Relaxed structures from a DFT study of a 3-layer stack of α-In2Se3-type Ga2Se3 (fourfold side down) in AbBcA BaAcB AbBcA stacking; sites lettered from the bottom, anions in capitals

They can include metastable forms, forms that only their symmetry keeps from distorting, and reference structures, such as a clean host or a free molecule. Many lattices were held, and may come from another functional.

A free-standing sheet (6 Ga and 9 Se atoms), relaxed in r2SCAN+rVV10:
15
Lattice="3.2704 -1.8882 0 3.2704 1.8882 0 0 0 40" pbc="T T F"
Se 0 0 7.31
Ga 2.18 0 8.44
Se 2.18 0 10.766
Ga 4.361 0 12.359
Se 0 0 13.599
Se 2.18 0 16.862
Ga 0 0 17.987
Se 0 0 20.317
Ga 4.361 0 21.904
Se 2.18 0 23.146
Se 0 0 26.403
Ga 2.18 0 27.528
Se 2.18 0 29.859
Ga 4.361 0 31.456
Se 0 0 32.695

A free-standing sheet (6 Ga and 9 Se atoms), relaxed in rev-vdW-DF2:
15
Lattice="3.2977 -1.9039 0 3.2977 1.9039 0 0 0 40" pbc="T T F"
Se 0 0 7.297
Ga 2.198 0 8.447
Se 2.198 0 10.804
Ga 4.397 0 12.396
Se 0 0 13.659
Se 2.198 0 16.819
Ga 0 0 17.968
Se 0 0 20.33
Ga 4.397 0 21.915
Se 2.198 0 23.181
Se 0 0 26.345
Ga 2.198 0 27.493
Se 2.198 0 29.855
Ga 4.397 0 31.454
Se 0 0 32.715

A free-standing sheet (6 Ga and 9 Se atoms), relaxed in optB86b-vdW:
15
Lattice="3.2911 -1.9001 0 3.2911 1.9001 0 0 0 40" pbc="T T F"
Se 0 0 7.298
Ga 2.194 0 8.45
Se 2.194 0 10.805
Ga 4.388 0 12.396
Se 0 0 13.66
Se 2.194 0 16.821
Ga 0 0 17.971
Se 0 0 20.33
Ga 4.388 0 21.915
Se 2.194 0 23.181
Se 0 0 26.344
Ga 2.194 0 27.494
Se 2.194 0 29.854
Ga 4.388 0 31.451
Se 0 0 32.712

A free-standing sheet (6 Ga and 9 Se atoms), relaxed in LDA:
15
Lattice="3.2352 -1.8678 0 3.2352 1.8678 0 0 0 40" pbc="T T F"
Se 0 0 7.568
Ga 2.157 0 8.7
Se 2.157 0 11.021
Ga 4.314 0 12.577
Se 0 0 13.826
Se 2.157 0 16.872
Ga 0 0 18.004
Se 0 0 20.331
Ga 4.314 0 21.879
Se 2.157 0 23.131
Se 0 0 26.178
Ga 2.157 0 27.309
Se 2.157 0 29.637
Ga 4.314 0 31.201
Se 0 0 32.445
